Simulation summary

[DFT-r2SCAN] TiAs2O7 (titanium pyroarsenate) (P21/c): vibrational free energy (50 K) = 79 meV/atom, vibrational free energy (100 K) = 77 meV/atom, vibrational free energy (200 K) = 69 meV/atom, vibrational free energy (298 K) = 54 meV/atom, vibrational free energy (600 K) = -27 meV/atom, vibrational free energy (1000 K) = -186 meV/atom
[r2SCAN+rVV10] C20H20MnN2O8 (P-1): vibrational free energy (50 K) = 205 meV/atom, vibrational free energy (100 K) = 204 meV/atom, vibrational free energy (200 K) = 199 meV/atom, vibrational free energy (298 K) = 190 meV/atom, vibrational free energy (600 K) = 145 meV/atom, vibrational free energy (1000 K) = 47 meV/atom
[r2SCAN+U] MgNiW2O8 (P1): vibrational free energy (50 K) = 75 meV/atom, vibrational free energy (100 K) = 74 meV/atom, vibrational free energy (200 K) = 66 meV/atom, vibrational free energy (298 K) = 51 meV/atom, vibrational free energy (600 K) = -29 meV/atom, vibrational free energy (1000 K) = -189 meV/atom
[DFT-r2SCAN] Y2Fe2Si2C (C2/m): vibrational free energy (50 K) = 52 meV/atom, vibrational free energy (100 K) = 50 meV/atom, vibrational free energy (200 K) = 39 meV/atom, vibrational free energy (298 K) = 19 meV/atom, vibrational free energy (600 K) = -82 meV/atom, vibrational free energy (1000 K) = -272 meV/atom
[DFT-r2SCAN] SrSm2Al2O7 (I4/mmm): vibrational free energy (50 K) = 68 meV/atom, vibrational free energy (100 K) = 66 meV/atom, vibrational free energy (200 K) = 58 meV/atom, vibrational free energy (298 K) = 42 meV/atom, vibrational free energy (600 K) = -43 meV/atom, vibrational free energy (1000 K) = -210 meV/atom
[r2SCAN+rVV10] MoOF4 (molybdenum tetrafluoride oxide) (P21/c): vibrational free energy (50 K) = 63 meV/atom, vibrational free energy (100 K) = 60 meV/atom, vibrational free energy (200 K) = 46 meV/atom, vibrational free energy (298 K) = 24 meV/atom, vibrational free energy (600 K) = -81 meV/atom, vibrational free energy (1000 K) = -274 meV/atom
[DFT-r2SCAN] ScHf5N6 (C2/m): vibrational free energy (50 K) = 61 meV/atom, vibrational free energy (100 K) = 59 meV/atom, vibrational free energy (200 K) = 49 meV/atom, vibrational free energy (298 K) = 31 meV/atom, vibrational free energy (600 K) = -62 meV/atom, vibrational free energy (1000 K) = -240 meV/atom
[r2SCAN+U] Y2VO5 (C2/c): vibrational free energy (50 K) = 64 meV/atom, vibrational free energy (100 K) = 62 meV/atom, vibrational free energy (200 K) = 52 meV/atom, vibrational free energy (298 K) = 35 meV/atom, vibrational free energy (600 K) = -55 meV/atom, vibrational free energy (1000 K) = -230 meV/atom
[r2SCAN+rVV10] Ba2SrSb2 (P-3m1): vibrational free energy (50 K) = 14 meV/atom, vibrational free energy (100 K) = 4 meV/atom, vibrational free energy (200 K) = -30 meV/atom, vibrational free energy (298 K) = -76 meV/atom, vibrational free energy (600 K) = -262 meV/atom, vibrational free energy (1000 K) = -569 meV/atom
[r2SCAN+rVV10] WOF4 (tungsten(VI) oxytetrafluoride) (I4): vibrational free energy (50 K) = 65 meV/atom, vibrational free energy (100 K) = 62 meV/atom, vibrational free energy (200 K) = 49 meV/atom, vibrational free energy (298 K) = 27 meV/atom, vibrational free energy (600 K) = -73 meV/atom, vibrational free energy (1000 K) = -262 meV/atom
[DFT-r2SCAN] Sr2PbF6 (Immm): vibrational free energy (50 K) = 36 meV/atom, vibrational free energy (100 K) = 33 meV/atom, vibrational free energy (200 K) = 17 meV/atom, vibrational free energy (298 K) = -10 meV/atom, vibrational free energy (600 K) = -133 meV/atom, vibrational free energy (1000 K) = -355 meV/atom
[DFT-r2SCAN] Zn2SiO5 (Imm2): vibrational free energy (50 K) = 79 meV/atom, vibrational free energy (100 K) = 77 meV/atom, vibrational free energy (200 K) = 67 meV/atom, vibrational free energy (298 K) = 51 meV/atom, vibrational free energy (600 K) = -32 meV/atom, vibrational free energy (1000 K) = -196 meV/atom
[r2SCAN+rVV10] Ag2InGaTe2Se2 (C2): vibrational free energy (50 K) = 20 meV/atom, vibrational free energy (100 K) = 12 meV/atom, vibrational free energy (200 K) = -17 meV/atom, vibrational free energy (298 K) = -58 meV/atom, vibrational free energy (600 K) = -228 meV/atom, vibrational free energy (1000 K) = -513 meV/atom
[DFT-r2SCAN] Sc3Ni20B6 (Fm-3m): vibrational free energy (50 K) = 50 meV/atom, vibrational free energy (100 K) = 49 meV/atom, vibrational free energy (200 K) = 38 meV/atom, vibrational free energy (298 K) = 19 meV/atom, vibrational free energy (600 K) = -81 meV/atom, vibrational free energy (1000 K) = -271 meV/atom
[DFT-r2SCAN] LaNi2As2 (P4/nmm): vibrational free energy (50 K) = 28 meV/atom, vibrational free energy (100 K) = 24 meV/atom, vibrational free energy (200 K) = 3 meV/atom, vibrational free energy (298 K) = -28 meV/atom, vibrational free energy (600 K) = -168 meV/atom, vibrational free energy (1000 K) = -414 meV/atom
[r2SCAN+rVV10] Ag2CdGeTe4 (I-4): vibrational free energy (50 K) = 18 meV/atom, vibrational free energy (100 K) = 9 meV/atom, vibrational free energy (200 K) = -23 meV/atom, vibrational free energy (298 K) = -66 meV/atom, vibrational free energy (600 K) = -243 meV/atom, vibrational free energy (1000 K) = -538 meV/atom
[r2SCAN+U] olivine lithium manganese arsenate: vibrational free energy (50 K) = 69 meV/atom, vibrational free energy (100 K) = 67 meV/atom, vibrational free energy (200 K) = 58 meV/atom, vibrational free energy (298 K) = 41 meV/atom, vibrational free energy (600 K) = -46 meV/atom, vibrational free energy (1000 K) = -216 meV/atom
[DFT-r2SCAN] ZnGaON (Pmc21): vibrational free energy (50 K) = 68 meV/atom, vibrational free energy (100 K) = 66 meV/atom, vibrational free energy (200 K) = 57 meV/atom, vibrational free energy (298 K) = 41 meV/atom, vibrational free energy (600 K) = -45 meV/atom, vibrational free energy (1000 K) = -213 meV/atom
[DFT-r2SCAN] InGaAl2O6 (C2/c): vibrational free energy (50 K) = 79 meV/atom, vibrational free energy (100 K) = 78 meV/atom, vibrational free energy (200 K) = 71 meV/atom, vibrational free energy (298 K) = 57 meV/atom, vibrational free energy (600 K) = -18 meV/atom, vibrational free energy (1000 K) = -170 meV/atom
[DFT-r2SCAN] Y2MgCu2 (P4/mbm): vibrational free energy (50 K) = 24 meV/atom, vibrational free energy (100 K) = 19 meV/atom, vibrational free energy (200 K) = -4 meV/atom, vibrational free energy (298 K) = -39 meV/atom, vibrational free energy (600 K) = -189 meV/atom, vibrational free energy (1000 K) = -448 meV/atom
[DFT-r2SCAN] MgAl2O4 spinel (Fd-3m): vibrational free energy (50 K) = 88 meV/atom, vibrational free energy (100 K) = 88 meV/atom, vibrational free energy (200 K) = 84 meV/atom, vibrational free energy (298 K) = 76 meV/atom, vibrational free energy (600 K) = 17 meV/atom, vibrational free energy (1000 K) = -113 meV/atom
[r2SCAN+rVV10] Ba5CrN5 (C2/m): vibrational free energy (50 K) = 48 meV/atom, vibrational free energy (100 K) = 44 meV/atom, vibrational free energy (200 K) = 27 meV/atom, vibrational free energy (298 K) = 0.0 meV/atom, vibrational free energy (600 K) = -120 meV/atom, vibrational free energy (1000 K) = -337 meV/atom
[r2SCAN+rVV10] AuAsO2 (C2): vibrational free energy (50 K) = 59 meV/atom, vibrational free energy (100 K) = 55 meV/atom, vibrational free energy (200 K) = 39 meV/atom, vibrational free energy (298 K) = 15 meV/atom, vibrational free energy (600 K) = -97 meV/atom, vibrational free energy (1000 K) = -300 meV/atom
[DFT-r2SCAN] NaBa3RuO6 (R-3c): vibrational free energy (50 K) = 50 meV/atom, vibrational free energy (100 K) = 47 meV/atom, vibrational free energy (200 K) = 34 meV/atom, vibrational free energy (298 K) = 12 meV/atom, vibrational free energy (600 K) = -95 meV/atom, vibrational free energy (1000 K) = -294 meV/atom